Calculated properties

1. TiPt$_{2}$S$_{5}$Se (P3m1), under biaxial strain of +1% in the (0001) plane: r2SCAN+D3(BJ) energy relative to the unstrained cell 2.267 meV/atom, mean in-plane stress, positive in tension 1.956 GPa
2. La$_{8}$Sb$_{3}$As$_{2}$S$_{3}$ (C2/m), +1% [001] uniaxial strain: r2SCAN+rVV10+SOC density of states within about 0.4 eV of the Fermi level 0.373 states/eV per atom
3. TiAl$_{4}$ (I4/m): HSE06 density of states within about 0.2 eV of the Fermi level 0.460 states/eV per atom, shear modulus (Hill average) 38.91 GPa, Young's modulus (Hill average) 103.1 GPa, elastic constant C11 129.2 GPa, elastic constant C12 103.6 GPa, elastic constant C13 64.55 GPa
4. VZnGa$_{2}$ (I$\bar{4}$m2): HSE06 (remark: doubtful: it includes the strain energy of another functional's geometry) formation energy -0.14 eV per atom
5. Y$_{4}$Ta$_{2}$O$_{11}$ (P$\bar{1}$): PBEsol (remark: doubtful: the cell isn't fully relaxed) calculated band gap 3.81 eV
6. YFeIrSi2 (I-4m2), +2% biaxial strain in the (001) plane, other dimensions held: r2SCAN+rVV10 calculated band gap 0.00 eV
7. Ti$_{2}$TaNbNi$_{2}$Ga$_{10}$ (I4/mmm): HSE06 calculated band gap 0.00 eV
8. CsBrF2 (R-3m): AM05 elastic constant C11 15.66 GPa, elastic constant C12 8.07 GPa, elastic constant C13 8.46 GPa, elastic constant C33 15.16 GPa, elastic constant C44 -0.08 GPa
9. Ti$_{2}$RuNiBi$_{2}$ (I$\bar{4}$2d), under biaxial strain of +0.8% in the (001) plane: r2SCAN+SOC hole mass (harmonic mean over directions) 0.692 m_e, energy relative to the unstrained cell 1.643 meV/atom, mean in-plane stress, positive in tension 1.691 GPa
10. Ni$_{2}$GaS$_{3}$ (Cm), ordered variant in Imm2: PBEsol density of states within about 0.4 eV of the Fermi level 0.798 states/eV per atom, energy relative to the Cc order 6.040 meV/atom
11. PtPd$_{2}$Cu$_{9}$ (I4/mmm), 67% unlike-species pairs, I4/mmm ordering: EAM (force field) volume 12.3 Å³ per atom
12. Y$_{2}$Mn$_{3}$RuSi$_{4}$ (P$\bar{4}$m2): LDA magnetic moment 0.56 μB per atom